Computed values

1. a-InGaZnO (In:Ga:Zn = 4:2:3), Ga atom (bonded to 5 O; 3.57 Å from the defect) at an O vacancy (charge 0; the missing O was bonded to 1 In, 1 Ga and 1 Zn; nearest metals Ga at 1.7 Å, Zn at 1.9 Å, In at 2.4 Å, Zn at 3.0 Å and Zn at 3.5 Å): HSE06 on r2SCAN geometries (remark: such values missed their lab check; a learned potential made the glass) ⁷¹Ga NMR quadrupolar coupling parameter C_Q 19.4 MHz
2. a-InGaZnO (In:Ga:Zn = 1:4:1), Ga atom (bonded to 4 O at 1.82 to 1.88 Å) (the highest in coupling of 3 such), sample 6, generated by quenching, no defect introduced: r²SCAN (remark: such values missed their lab check; a learned potential made the glass) ⁷¹Ga NMR quadrupolar coupling parameter C_Q 31.6 MHz, electric field gradient asymmetry parameter 0.46
3. a-InGaZnO (In:Ga:Zn = 2:3:1), Ga atom (bonded to 4 O; 3.41 Å from the defect) at an O vacancy holding one H (charge +1; as H on metal; the missing O was bonded to 1 In and 2 Ga; nearest metals Ga at 1.8 Å, In at 2.2 Å, Ga at 2.5 Å, Ga at 3.4 Å and Ga at 3.8 Å): LAK on r2SCAN geometries (remark: such values missed their lab check; a learned potential made the glass) ⁷¹Ga NMR quadrupolar coupling parameter C_Q 7.7 MHz
4. a-InGaO (In:Ga = 1:2), Ga atom (bonded to 5 O; to 4 O without the defect; 2.54 Å from the defect) at interstitial H (charge +1; as a hydroxyl; nearest metals Ga at 2.2 Å, Ga at 2.4 Å, Ga at 2.5 Å, In at 2.9 Å and Ga at 3.3 Å): LAK on r2SCAN geometries (remark: such values missed their lab check; a learned potential made the glass) ⁷¹Ga NMR quadrupolar coupling parameter C_Q -15.5 MHz
5. amorphous InGaZnO4 of low density (4.75 g/cm³), Ga atom (bonded to 4 O; 3.26 Å from the defect) at an O vacancy with one H 4.3 Å away (charge +1; as H on metal; the missing O was bonded to 2 In and 1 Ga; the metals nearest to the vacant site are Ga at 1.9 Å, In at 2.4 Å, In at 2.9 Å, Zn at 3.3 Å and Zn at 4.0 Å): LAK on r2SCAN geometries (remark: such values missed their lab check; a learned potential made the glass) ⁷¹Ga NMR quadrupolar coupling parameter C_Q -19.4 MHz
6. a-GaZnO (Ga:Zn = 1:2), Ga atom (bonded to 5 O; 3.68 Å from the defect) at interstitial H (charge +1; as a hydroxyl; nearest metals Zn at 2.3 Å, Zn at 2.5 Å, Ga at 2.6 Å, Zn at 2.8 Å and Ga at 2.9 Å): HSE06 on r2SCAN geometries (remark: such values missed their lab check; a learned potential made the glass; includes a lasting rearrangement of the glass) ⁷¹Ga NMR quadrupolar coupling parameter C_Q -26.9 MHz
7. a-InGaO (In:Ga = 1:5), Ga atom (bonded to 4 O; 3.13 Å from the defect) at an O vacancy (charge 0; the missing O was bonded to 3 Ga; nearest metals Ga at 1.4 Å, Ga at 1.7 Å, Ga at 2.1 Å, Ga at 3.1 Å and Ga at 3.6 Å): LAK on r2SCAN geometries (remark: such values missed their lab check; a learned potential made the glass) ⁷¹Ga NMR quadrupolar coupling parameter C_Q -15.7 MHz
8. amorphous Ga-Zn oxide (Ga:Zn = 5:1), Ga atom (bonded to 4 O; to 5 O without the defect; 1.93 Å from the defect) at an O vacancy (charge +2; the missing O was bonded to 3 Ga; nearest metals Ga at 1.8 Å, Ga at 1.9 Å, Ga at 2.6 Å, Ga at 3.2 Å and Ga at 3.3 Å): LAK on r2SCAN geometries (remark: such values missed their lab check; a learned potential made the glass; includes a lasting rearrangement of the glass) ⁷¹Ga NMR quadrupolar coupling parameter C_Q 17.4 MHz